Simulation summary

We ran PBEsol on Y2Sc3InN6 (space group Pm) (remark: doubtful: it includes the strain energy of another functional's geometry) and found that its energy of mixing from YSc2N3 and YIn2N3 in the Cmcm structure is 13.86 meV/atom.
We ran PBEsol on YScInN3 (space group Amm2) (remark: doubtful: it includes the strain energy of another functional's geometry) and found that its energy of mixing from YSc2N3 and YIn2N3 in the Cmcm structure is 25.22 meV/atom.
When Y2ScIn3N6 (space group Pm) is calculated with PBEsol (remark: doubtful: it includes the strain energy of another functional's geometry), the energy of mixing from YSc2N3 and YIn2N3 in the Cmcm structure is 14.17 meV/atom.